Computed values

Formula & Space group & Case & Method & Remark & Ionisation energy [eV] & experiment \\
\hline
alpha-quartz BeF2 & P3121 & (0001) surface, 10.4 Å film & PW91 & - & 9.74 & - \\
In1 Sb1 (110) surface & - & 11.7 Å film & HSEsol & - & 4.98 & ionisation energy 4.77 eV (single crystal, (110) face, 300 K, p-type, 5e14 cm-3, photoelectric emission) \\
ordered Cd0.75Zn0.25Se (010) surface & Cm, no. 8 & 6.3 Å film & rSCAN & - & 6.14 & - \\
Sc3AlN4 & R-3m & (11-20) surface, 7.8 Å film & DFT (PBE) & - & 3.33 & - \\
ordered In0.5Ga0.25Al0.25Sb (010) surface & Cm, no. 8 & 9.1 Å film & DFT (PBE) & - & 4.64 & - \\
Nb1 S2 Se4 Ta1 W1 & Cm, no. 8 & sheet, 2 layers & DFT-LDA & doubtful & 5.90 & - \\
rutile-type SiO2 (110) surface & - & 14.8 Å film & HSE06@PBE & - & 9.27 & SiO2 (amorphous): ionisation energy 9.4 eV \\
Hf1 Se2 & - & sheet & DFT (PBEsol) & - & 5.47 & - \\